First-principles data

According to PBEsol, the HfCrAl4 (001) surface in Pmma (d_slab = 6.6 Å) (remark: doubtful) has a spin polarisation in the vicinity of the Fermi level of 31.36 %. According to LDA, the (11-20) surface of Mo2Ru3Ni in P-6m2 (8.2 Å film) (remark: doubtful: the run may have ended in a false, metastable or unconverged electronic or spin state) has a spin polarisation in the vicinity of the Fermi level of -0.99 % and a largest single-site spin moment (m_max) of 0.045 Bohr magnetons. At the r2SCAN+rVV10 level, the As_i^{0} defect in ZnMnAsO in P4mm (supercell of 32 atoms) shows a spin polarisation in the vicinity of the Fermi level of 16.58 %, a total spin magnetic moment of the cell of 0.946 Bohr magnetons and a largest single-site spin moment (m_max) of 4.064 Bohr magnetons. At the r2SCAN level, Ca6VO8 in Fm-3m shows a spin polarisation in the vicinity of the Fermi level of 100 % and a largest single-site spin moment (m_max) of 1.011 Bohr magnetons.